WS₂ (P6₃/mmc), 2H, uniaxial tensile stress along [2-1-10] by r2SCAN+rVV10 (remark: the structure may change to another form before the highest stress) -> transverse strain (along [0001], at 20% tensile strain) -5.4 %, transverse strain (along [0001], at 22.5% tensile strain) -5.9 %, transverse strain (along [0001], at 25% tensile strain) -6.2 %
Ru (Fm-3m), under uniaxial compression along [110], all other stress components relaxed by r²SCAN (remark: past the first instability in r2SCAN) -> transverse strain (along [001], at 8% compressive strain) 4.2 %, transverse strain (along [001], at 10% compressive strain) 5.6 %, transverse strain (along [001], at 12% compressive strain) 7.0 %, transverse strain (along [001], at 14% compressive strain) 8.8 %, transverse strain (along [001], at 14.7% compressive strain) 10.2 %, transverse strain (along [001], at 15.4% compressive strain) 11.4 %
W (Im-3m), ordered alloy with Rh on 1 of 16 W sites, neutral W15Rh cell of symmetry Pm-3m, in tension along [100], other stresses relaxed by r²SCAN -> transverse strain (perpendicular to the load and to [010], at 13.9% tensile strain) -4.4 %, transverse strain (perpendicular to the load and to [010], at 15% tensile strain) -4.8 %, transverse strain (perpendicular to the load and to [010], at 16.2% tensile strain) -5.4 %, transverse strain (perpendicular to the load and to [010], at 17.5% tensile strain) -6.0 %
Y2O3 (Ia-3), bixbyite-type structure, in tension along [110], other stresses relaxed by r²SCAN -> transverse strain (perpendicular to the load and to [001], at 15% tensile strain) -2.3 %, transverse strain (perpendicular to the load and to [001], at 17.5% tensile strain) -2.8 %, transverse strain (perpendicular to the load and to [001], at 20% tensile strain) -3.4 %
VC (Fm-3m), in tension along [111], other stresses relaxed by r²SCAN (remark: run without spin, though a magnetic state lies lower at the highest stress; past the first instability in r2SCAN) -> transverse strain (perpendicular to the load and to [1-10], at 25% tensile strain) -5.0 %, transverse strain (perpendicular to the load and to [1-10], at 27.5% tensile strain) -5.6 %, transverse strain (perpendicular to the load and to [1-10], at 30% tensile strain) -6.1 %, transverse strain (perpendicular to the load and to [1-10], at 32.5% tensile strain) -6.7 %, transverse strain (perpendicular to the load and to [1-10], at 35% tensile strain) -7.5 %, transverse strain (perpendicular to the load and to [1-10], at 37.5% tensile strain) -8.2 %
ZrC (Fm-3m), tensile loading in the [110] direction, uniaxial stress state by r²SCAN -> transverse strain (perpendicular to the load and to [001], at 1% tensile strain) -0.2 %, transverse strain (perpendicular to the load and to [001], at 2.5% tensile strain) -0.5 %, transverse strain (perpendicular to the load and to [001], at 5% tensile strain) -1.0 %, transverse strain (perpendicular to the load and to [001], at 7.5% tensile strain) -1.3 %, transverse strain (perpendicular to the load and to [001], at 10% tensile strain) -1.6 %, transverse strain (perpendicular to the load and to [001], at 12.5% tensile strain) -1.8 %
SiC (F-43m), constant hydrostatic P = 8 GPa, tension ∥ [100], other σij relaxed, σ and ε referenced to the state under P alone by r²SCAN -> transverse strain (along [010], at 1% tensile strain) -0.3 %, transverse strain (along [010], at 2.5% tensile strain) -0.6 %, transverse strain (along [010], at 5% tensile strain) -1.2 %, transverse strain (along [010], at 7.5% tensile strain) -1.6 %, transverse strain (along [010], at 10% tensile strain) -2.0 %, transverse strain (along [010], at 12.5% tensile strain) -2.3 %
ZrB₂ (P6/mmm), AlB₂-type crystal, [10-10] tensile test, cell otherwise free to relax by r²SCAN -> transverse strain (perpendicular to the load and to [-12-10], at 1% tensile strain) -0.3 %, transverse strain (perpendicular to the load and to [-12-10], at 2.5% tensile strain) -0.6 %, transverse strain (perpendicular to the load and to [-12-10], at 5% tensile strain) -1.2 %, transverse strain (perpendicular to the load and to [-12-10], at 7.5% tensile strain) -1.9 %, transverse strain (perpendicular to the load and to [-12-10], at 8.8% tensile strain) -2.4 %, transverse strain (perpendicular to the load and to [-12-10], at 10% tensile strain) -2.8 %
TiN (Fm-3m), ordered F-for-N substitution (1 per 8 N sites), neutral Ti8N7F cell of symmetry Fm-3m, in tension along [100], other stresses relaxed by r²SCAN -> transverse strain (along [010], at 1% tensile strain) -0.2 %, transverse strain (along [010], at 2.5% tensile strain) -0.5 %, transverse strain (along [010], at 5% tensile strain) -0.9 %, transverse strain (along [010], at 7.5% tensile strain) -1.3 %, transverse strain (along [010], at 10% tensile strain) -1.7 %, transverse strain (along [010], at 12.5% tensile strain) -2.1 %